When a Si atom (in C6H18N3Si; bonded to 3 N, and to Ni of the surface) of reacted SiH(NMe2)3 (split into C6H18N3Si (on Al and Ni) and H (on Ni)) on pristine NiAl (110) facet (θ = 1.08 nm⁻²) is calculated with RPBE ΔSCF on r2SCAN+rVV10 geometries (remark: not checked against measurements; other products may be lower), the core-level Si 2p3/2 binding-energy shift (relative to Si bonded to H and 3 N in gaseous SiH(NMe2)3, after adding the adsorbate-free surface's work function) is -0.46 eV.

When an O atom (bonded to 1 In and 3 Zn; 2.93 Å from the defect) at an O vacancy holding one H (charge -1; as H on metal; the missing O was bonded to 2 Ga and 1 Zn; nearest metals Zn at 1.6 Å, Ga at 1.8 Å, Ga at 1.9 Å, Zn at 3.2 Å and In at 3.3 Å) in InGaZnO₄ in the amorphous state is calculated with r2SCAN meta-GGA (remark: not checked against measurements; a learned potential made the glass; it may ionize in a larger cell; metals trap two of the electrons, and in HSE06 such forms are almost never as stable as charge +1; without the cell's charged background, about 0.2 eV higher per unit of positive charge; with the core hole its sign may differ), the O 1s BE shift (initial state only) vs. mean O BE of the defect-free film is 0.05 eV and the defect-induced initial-state shift in the O 1s binding energy of the same atom is 0.01 eV.

We ran LAK on r2SCAN geometries on an O atom (bonded to 3 Ga; 2.42 Å from the defect) (the lower in coupling of 2 such) at an O vacancy holding one H (charge -1; as H on metal; the missing O was bonded to 3 Ga; nearest metals Ga at 1.3 Å, Ga at 1.8 Å, Ga at 2.5 Å, Ga at 3.0 Å and Ga at 3.1 Å) in Ga₂O₃ in the amorphous state (remark: such values missed their lab check; a learned potential made the glass; metals trap two of the electrons, and in HSE06 such forms are almost never as stable as charge +1) and found that its ¹⁷O quadrupolar coupling constant C_Q is 3.70 MHz.

We ran r2SCAN+rVV10 on SiH₄ adsorption on Si(100)-2×1 with a single F on each atom of every dimer (not dissociated, surface concentration 0.85E14 cm-2) and found that its sum of the net atomic Bader charges over the adsorbate is 0.04 e and its shift in the local vacuum level above the surface upon adsorption is -0.09 eV.

We ran RPBE//rev-vdW-DF2 on the step in which adsorbed CH₃CCH and adsorbed O react to give adsorbed CH₂CCH and adsorbed OH on Mo(110) (remark: not checked against measurements) and found that its energy of reaction with all species adsorbed separately is 1.32 eV.

When Ag at the coincidence interface of Mo(110) with Al-terminated α-Al2O3(0001) (one solute atom per 0.77 nm², matched at 11:4 surface cells, rotated by 7.1°, Al2O3 strained by 2.4% and -3.9%) is calculated with r2SCAN meta-GGA (remark: this method missed its lab check; an idealized interface, with no sites tried inside the Al2O3; the cell's two interfaces act on each other across the thin layer), the Rice-Wang change in work of separation per solute atom, solute on the Mo fracture surface (negative if embrittling) is -1.38 eV and the segregation-induced change in ideal work of fracture per unit area, solute ending up on the Mo fracture surface is -0.29 J/m².

When dimethylbis(methylcyclopentadienyl)hafnium adsorbed on a full inhibitor layer of acetic acid (bound by AcOH + OH* → C2H3O2* + H2O; 3.4 per nm²), less one molecule per cell, on amorphous SiO2 with 4.1 OH per nm² (1.45 nm² cell) is calculated with r2SCAN+rVV10 (remark: one patch of a glass that a learned potential made; the slab has a lower form), the d_min(H_molecule–O_inhibitor) is 2.35 Å, the vertical distance of the precursor's Hf above the undisturbed layer's highest heavy atom is 1.3 Å and the q_Bader of the adsorbed molecule is 0.02 e.

We ran HSE06 hybrid DFT on Cl migration by the vacancy mechanism in α-quartz GeO2 (P3121) (path: the lowest for long-range travel along one line, on O's site, paired with a vacancy of O, charge +1) (remark: not checked against measurements) and found that its activation barrier for hopping is 3.85 eV.

We ran CCSD(T)//PBE0-D3(BJ) on the gas-phase reaction Al(EtCp)I2 → Al(CH3)I2 + cyclo[C(CH2)CHCHCHCH] (remark: not checked against measurements) and found that its ΔrH(298 K) is 149.5 kJ/mol.

We ran rev-vdW-DF2 on AlH₃F(ads) → AlH₃(ads) + F(ads) on the W(110) surface (remark: this method missed its lab check) and found that its energy barrier for the surface reaction from the adsorbed initial state is 1.08 eV.

We ran scalar-relativistic LDA on the isolated neutral Ca–Y diatomic system (ΔE = E_pair − ΣE_atom, lowest electronic state identified) (remark: not checked against measurements) and found that its potential energy of interaction with the atoms 2 Å apart is 2.334 eV, its potential energy of interaction with the atoms 2.2 Å apart is 0.859 eV, its potential energy of interaction with the atoms 2.4 Å apart is 0.107 eV, its potential energy of interaction with the atoms 2.6 Å apart is -0.353 eV and its potential energy of interaction with the atoms 2.8 Å apart is -0.636 eV.

When a C atom (in C4H10O3P; bonded to 2 H, C and P) of reacted BuPO3H2 (split into C4H10O3P (on Hf) and H (on O)) on monoclinic HfO₂(1̄11) hydroxylated to 2.3 bridged and 2.3 terminal OH groups/nm² (θ = 0.76 nm⁻²) is calculated with PBEsol ΔSCF on r2SCAN+rVV10 geometries (remark: its lab check passed, but had no case like this; other products may be lower), the C 1s binding energy (referenced to the vacuum level of the adsorbate-free surface, calibrated to one measured line) is 290.28 eV.